Simulation summary

VASP (PBEsol with hybrid band edges) predicts that MoSe2 grown at 1100 °C (anion share 0.7) with Nb at a doping level of 10^19.2 cm⁻³ (remark: in holes, at the solubility limit) has a log10 of the doping limit in cm⁻³ of 20.77.
r2SCAN predicts that trigonal TiTlSbO6 (space group P312, No. 149) has a formation energy from the elements of -1.91 eV/atom.
Our DFT code (PBEsol) gives the (001) surface of silicon after addition of 1 C and 2 H and removal of 2 Si (geometry 945867) an energy change from the start of -0.53 eV.
the learned potential PET-MAD, at its own relaxed structure and not DFT's gives BaIrAl (space group P4/nmm) a V_atom (MLIP) of 25.05 Å3/atom, an E_f (MLIP) of -0.622 eV/atom and an energy above competing phases from a machine-learned potential of 75 meV atom⁻¹.
r²SCAN+rVV10 predicts that the (0001) surface of Cs2PbB6O12 (space group P-3) has a surface energy of 0.09 J m-2.
r2SCAN gives epsilon1-copper germanide a crystallographic density Dx of 8.84 g/cm^3, an energy above the lowest-energy combination of other phases of 15 meV atom⁻¹, an E_coh per atom of 3.88 eV/atom and a total density of states (TDOS) at EF of 0.26 per eV per atom.
r2SCAN gives C: diamond with 3 C removed, in charge state −1, structure 61c89c an energy change from the start of -1.50 eV.
r²SCAN+rVV10 gives triclinic RuSb2Te (space group P-1, No. 2) a crystallographic density Dx of 7.80 g/cm^3, an energy above the lowest-energy combination of other phases of -26 meV atom⁻¹ and an E_coh per atom of 4.00 eV/atom.